Computed values

Q: What does RPBE//r2SCAN+rVV10 give for initially bare β-Si3N4(10-10), after adsorbing 6.0 H per nm² (1.32 nm² cell) (remark: a rebuilt layer, which a real surface needn't reach)?
A: The shift of the vacuum level from the unmodified surface (against the potential deep in the slab) is -0.99 eV.